Formula; Symmetry; Functional; Result; experiment
Ca3GaN3; P63/m; r²SCAN; "density 3.44 g/cc; energy of cohesion 4.31 eV/atom"; -
NiAl3; #62; r²SCAN; "density 4.07 g/cc; formation energy ΔEcp relative to the most competing phases -11 meV/atom; energy of cohesion 4.27 eV/atom; density of states at the Fermi energy 0.28 per eV per atom"; density = 3.95 g/cm³ (ε)
Zn2Ga2S5; C2; r2SCAN+rVV10; "density 3.89 g/cc; formation energy ΔEcp relative to the most competing phases 20 meV/atom; energy of cohesion 3.65 eV/atom"; -
TlOCl; #59; r2SCAN+rVV10; "density 6.78 g/cc; formation energy ΔEcp relative to the most competing phases -1 meV/atom; energy of cohesion 3.06 eV/atom"; -